DFT results

Q: What does DFT (r2SCAN) give for LiYNi$_2$Ge$_2$ (Pmc2$_1$)?
A: The Wulff-averaged surface energy is 1.255 J/m^2, the relative area of the most exposed facet family in the Wulff construction is 29 %, the degree of flatness of the equilibrium particle shape is 1.25, the degree of elongation of the equilibrium particle shape is 1.07, the sphericity of the equilibrium crystal shape is 0.94 and the formation energy of a 5-nanometer particle is -0.443 eV atom⁻¹.

Task: estimate the r2SCAN+rVV10 result for AgHg$_2$ (I4/mmm) (remark: with most of the surface rearranged).
Answer: Wulff-averaged surface energy 0.649 J/m^2, relative area of the most exposed facet family in the Wulff construction 37 %, degree of flatness of the equilibrium particle shape 1, degree of elongation of the equilibrium particle shape 1.12, sphericity of the equilibrium crystal shape 0.96 and formation energy of a 5-nanometer particle 0.152 eV atom⁻¹

Task: estimate the DFT (LDA) result for copper cadmium tin selenide (Cu$_2$CdSnSe$_4$) (I-42m).
Answer: Wulff-averaged surface energy 0.51 J/m^2, relative area of the most exposed facet family in the Wulff construction 27 %, degree of flatness of the equilibrium particle shape 1.283, degree of elongation of the equilibrium particle shape 1, sphericity of the equilibrium crystal shape 0.95 and formation energy of a 5-nanometer particle -0.231 eV atom⁻¹

Task: estimate the DFT (r2SCAN) result for Sc$_5$HfN$_5$ (Cm).
Answer: Wulff-averaged surface energy 1.477 J/m^2, relative area of the most exposed facet family in the Wulff construction 67 %, degree of flatness of the equilibrium particle shape 1, degree of elongation of the equilibrium particle shape 1.01, sphericity of the equilibrium crystal shape 0.81 and formation energy of a 5-nanometer particle -1.814 eV atom⁻¹